## CaScSe<sub>2</sub> (space group P4/mmm), (110) surface, 5.6 Å thick layer
PBEsol results
DOS within ~0.2 eV of E<sub>F</sub>: 0.495 states/eV per atom